Calculated properties

When the (100) surface of AgAl (P4/nmm) (8.6 Å film) is calculated with EAM (force field), the surface energy is 1.07 J/m^2.